DFT results

## dithallium oxide (Tl<sub>2</sub>O) (R-3m, no. 166), 2D form, 4 layers
rev-vdW-DF2 results
electron affinity χ: 4.20 eV

## ZnCdSSe (P3m1, no. 156), (11-20) facet, 6.1 Å film
PBE0@PBE results
electron affinity χ: 3.23 eV

## ordered AlP<sub>0.5</sub>Sb<sub>0.5</sub> (P3m1, no. 156), (11-20) facet, 6.1 Å film
HSE06@PBE results
electron affinity χ: 4.34 eV

## indium mononitride (InN), (10-10) facet, 12.3 Å film
HSE06 results
electron affinity χ: 4.79 eV
measured: InN (P63mc): electron affinity 5.8 eV (approximate)

## molybdic anhydride-II (P2<sub>1</sub>/m, no. 11), 2D form, 2 layers
rev-vdW-DF2 results
electron affinity χ: 6.99 eV
measured: MoO3 (Pnma): electron affinity 6.4 eV

## aluminium antimonide (AlSb), slab model of the (110) surface, about 9 Å thick, with P for the outermost Sb
PBEsol results
electron affinity χ: 4.41 eV

## AlGa<sub>2</sub>In<sub>2</sub>As<sub>5</sub> (R3m, no. 160), (11-20) facet, 6.3 Å film
HSEsol results
electron affinity χ: 4.53 eV

## stishovite (silicon(IV) oxide), (001) facet, 8.0 Å film
PBE+D3(BJ) results
electron affinity χ: 4.23 eV
measured: SiO2 (amorphous): electron affinity 0.9 eV (298 K)